Computed values

According to r²SCAN+U, K3Li2Cu3Ti4O12 (C2/m) has a G of 50 GPa and a modulus of elasticity of 129 GPa.